Calculated properties

Compound & Space group & System & Method & Result & experimental value \\
\hline
W2GeSi3 & Imma, orthorhombic & - & DFT (PBE) & maximum first-shell W–neighbour separation r_max 2.721 angstrom & - \\
TiSSe & - & two-dimensional (2D) nanosheet, keeping the SnSSe lattice & hybrid DFT (HSE06) & calculated lowest direct bandgap 1.141 eV & - \\
IrPt2 & Immm, orthorhombic & +3% (001) biaxial strain & WC & average electron speed at the Fermi level 3.345 10⁵ m/s & - \\
CdZnW2O8 & P2, monoclinic & - & DFT (PBE) & B0 114 GPa & - \\
Al3PAs2 & I-4m2, tetragonal & keeping the Ga3PAs2 lattice & DFT (LDA) & elastic stiffness constant C33 123.9 GPa; elastic stiffness constant C44 56.43 GPa; Poisson's ratio (Voigt–Reuss–Hill average) 0.289; longitudinal sound speed in the polycrystalline material 6.506 km s⁻¹; polycrystalline transverse sound velocity 3.546 km s⁻¹; elastic-constant Debye temperature TD 425.3 K & - \\
AgGaSeS & I212121 & - & DFT (PBE) & volume 24.0 Å³ per atom & - \\
WMo3Te8 & Pmm2, orthorhombic & uniaxial ε_[100] = +2%, ε⊥ = 0 & HSE06@PBE & calculated energy band gap 1.10 eV & - \\
rock-salt cadmium telluride & - & keeping the HgTe lattice & DFT (PBE) & density of states within about 0.2 eV of the Fermi energy 0.446 states/eV per atom; average electron speed at the Fermi level 5.300 10⁵ m/s; GH 17.98 GPa; aggregate Young's modulus Y (VRH) 47.47 GPa; elastic stiffness constant C11 75.94 GPa; elastic stiffness constant C12 28.08 GPa & unstrained CdTe (F-43m): shear modulus 14.2 GPa, Young's modulus 36.5 GPa (polycrystal, 298 K, hot-pressed Irtran) \\
PbGeTi2O6 & I4mm, tetragonal & -2% (001) biaxial strain & DFT (PBE) & strain perpendicular to the (001) plane 3.283 % & - \\
SnGeTe2 & - & sheet, +4% biaxial strain in its plane & revPBE & hole effective mass (harmonic mean over directions) 0.230 m0 & - \\
lanthanum hexaboride & Pm-3m, cubic & - & DFT (PBEsol) & formation energy -0.56 eV atom⁻¹ & formation enthalpy -0.592 eV/atom (cubic hexaboride) \\
SnMoS4 & P-6m2, hexagonal & +2% (0001) biaxial strain & DFT (LDA) & volume 19.3 Å³ per atom & - \\